Calculated properties

According to LDA, Ti3Ni3InGa2 in Amm2 has an average DOS within approximately ±0.4 eV of the Fermi level of 0.657 states/eV per atom.
At the HSE06 level, PbRh10Sn in C2/m (+2% uniaxial deformation along [100], cell otherwise fixed) shows an average DOS within approximately ±0.4 eV of the Fermi level of 0.804 states/eV per atom, an energy difference ΔE with respect to the unstrained lattice of 5.945 meV atom⁻¹ and a σ (uniaxial, tension positive) of 6.386 GPa.
At the r2SCAN+rVV10+SOC level, AuNi5Sn6 in R-3 (P = 12 GPa) shows an average DOS within approximately ±0.4 eV of the Fermi level of 0.403 states/eV per atom.
According to PBEsol+SOC, titanium (Ti) in Fm-3m has an average DOS within approximately ±0.4 eV of the Fermi level of 1.605 states/eV per atom.
According to HSE06, LiPdSc2 in Immm has an average DOS within approximately ±0.4 eV of the Fermi level of 0.620 states/eV per atom.
At the PBEsol level, AlC2Ti2V in P3m1 shows an average DOS within approximately ±0.4 eV of the Fermi level of 0.369 states/eV per atom, a Voigt–Reuss–Hill shear modulus of 138.7 GPa, a polycrystalline Young's modulus (Hill) of 330.1 GPa, an elastic stiffness constant C11 of 369.4 GPa, an elastic stiffness constant C12 of 79.64 GPa and an elastic stiffness constant C13 of 95.75 GPa.
At the LDA level, 1T-niobium disulphide shows an average DOS within approximately ±0.4 eV of the Fermi level of 0.528 states/eV per atom.
According to v2-sregTM, Ge4S3Se3Te2 in P3m1 (at the lattice parameters of Sn4S3Se3Te2) has an average DOS within approximately ±0.4 eV of the Fermi level of 0.580 states/eV per atom.